{"formula": "TaPd3", "case": "(10-10) film, about 14 Å thick ({10-10} on the underlying hexagonal axes), with Ni for the outermost Pd", "xc": "DFT-HSE06", "work function Φ [eV]": 4.82}
{"formula": "Mn3Fe4Co", "sg": "Pmm2", "xc": "DFT-r2SCAN", "remark": "doubtful: the cell isn't fully relaxed", "compression modulus [GPa]": 142}
{"formula": "orthorhombic RuNiAl12", "sg": "Amm2, #38", "case": "neutral nickel self-interstitial, 28-atom cell, from the pure elements", "xc": "DFT (LDA)", "remark": "doubtful: it includes the strain energy of another functional's geometry", "defect formation enthalpy ΔHf [eV]": -0.98}
{"formula": "hexagonal RbMgCl3", "sg": "P63/mmc, #194", "case": "neutral magnesium monovacancy, 40-atom cell", "xc": "DD-r2SCANH", "total spin magnetic moment of the cell [Bohr magnetons]": 2}
{"formula": "orthorhombic ordered InP0.5As0.5", "sg": "Pmm2, #25", "case": "neutral indium monovacancy (site 3 of 5), 32-atom cell", "xc": "AM05", "calculated energy gap between occupied and unoccupied states [eV]": 0.000}
{"formula": "CuMoO4-III", "sg": "P-1", "case": "Al substituting for Cu, 1 in 4", "xc": "DFT-PBEsol", "remark": "not the ground state", "substitution energy [eV]": -6.32}
{"formula": "tetragonal Zr2NbAu", "sg": "P4/mmm, #123", "case": "neutral niobium monovacancy, 32-atom cell", "xc": "BEEF-vdW", "density of states within about 0.4 eV of the Fermi energy [states/eV per atom]": 1.074}
{"formula": "monoclinic Ba2GaTe4", "sg": "P21/m, #11", "case": "neutral tellurium monovacancy (site 3 of 3), 28-atom cell", "xc": "optB88-vdW", "remark": "doubtful", "density of states within about 0.4 eV of the Fermi energy [states/eV per atom]": 0.020}
{"formula": "tetragonal TaPt12Al3", "sg": "P4/mmm, #123", "case": "neutral interstitial boron, 32-atom cell, from the pure elements", "xc": "DFT-PBEsol", "defect formation enthalpy ΔHf [eV]": 1.52}
{"formula": "monoclinic ordered CuGaS0.5Te1.5", "sg": "C2, #5", "case": "zinc dopant on a copper site, 1 in 8", "xc": "DFT-r2SCAN", "unit cell dimension a [Å]": 13.07, "b-axis length [Å]": 5.898, "c-axis lattice parameter [Å]": 5.891, "mean shortest interatomic distance from the doping site [Å]": 2.368, "volumetric strain based on volume per atom [%]": 1.802}
{"formula": "triclinic AuSbS2", "sg": "P-1, #2", "xc": "DFT (LDA)", "remark": "doubtful: it includes the strain energy of another functional's geometry", "formation energy from the elements [eV per atom]": -0.12}
{"formula": "two-layer pseudowollastonite (CaSiO3)", "case": "zirconium dopant on a calcium site (site 2 of 2), 1 in 6", "xc": "DFT-HSE06", "calculated largest gap near EF [eV]": 5.302, "calculated energy gap between occupied and unoccupied states [eV]": 0.982, "total spin magnetic moment of the cell [Bohr magnetons]": 2}
{"formula": "orthorhombic CaAl2Te4", "sg": "Cccm, #66", "case": "arsenic dopant on a tellurium site (site 2 of 2), 1 in 16", "xc": "r2SCAN+rVV10", "calculated largest gap near EF [eV]": 1.637, "calculated energy gap between occupied and unoccupied states [eV]": 0.000}
{"formula": "cubic Rb2LiInF6", "sg": "Fm-3m, #225", "case": "neutral indium monovacancy, 40-atom cell", "xc": "WC", "total spin magnetic moment of the cell [Bohr magnetons]": 3, "maximum local spin moment [Bohr magnetons]": 0.273}
{"formula": "(110) tetragonal MgNiN surface", "sg": "P4/mmm, #123", "case": "11.0 Å film", "xc": "DFT (LDA)", "remark": "doubtful", "maximum local spin moment [Bohr magnetons]": 0.240}
{"formula": "(11-20) hexagonal YNi2Ga surface", "sg": "P63/mmc, #194", "case": "10.2 Å film", "xc": "DFT-HSE06", "density of states within about 0.2 eV of the Fermi energy [states/eV per atom]": 0.454}
{"formula": "(100) monoclinic Ta3V2C5 surface", "sg": "C2/m, #12", "case": "4.4 Å film", "xc": "DFT-r2SCAN", "density of states within about 0.2 eV of the Fermi energy [states/eV per atom]": 0.484}
{"formula": "Y2PdGa", "sg": "P4/mmm", "case": "(110) surface, 4.9 Å film", "xc": "N12", "calculated band-gap energy [eV]": 0.00}
{"formula": "(10-11) rhombohedral Pt2Ag3 surface", "sg": "R-3m, #166", "case": "7.2 Å film", "xc": "optB88-vdW", "density of states within about 0.2 eV of the Fermi energy [states/eV per atom]": 0.523}
{"formula": "(100) tetragonal TaCo3 surface", "sg": "I4/mmm, #139", "case": "5.4 Å film", "xc": "EAM (force field)", "surface energy σ [J m-2]": 2.21}
{"formula": "monoclinic Zr2NbTe6", "sg": "C2/m, #12", "case": "nanosheet, 1 layer", "xc": "r2SCAN+D3(BJ)", "formation energy from the elements [eV per atom]": -0.74}
{"formula": "tetragonal W6PtNi", "sg": "P4/mmm, #123", "case": "lithium dopant on a nickel site, 1 in 4", "xc": "PET-OMat-S (machine-learned potential)", "substitution energy [eV]": 1.17}
{"formula": "triclinic ordered Ga0.75Al0.25As0.25Sb0.75", "sg": "P1, #1", "case": "tellurium dopant on an antimony site (site 2 of 3), 1 in 12", "xc": "DFT (LDA)", "calculated energy gap between occupied and unoccupied states [eV]": 0.000}
{"formula": "(010) orthorhombic Ir5Pt surface", "sg": "Cmmm, #65", "case": "17.3 Å film", "xc": "DFT-HSE06", "density of states within about 0.2 eV of the Fermi energy [states/eV per atom]": 0.882}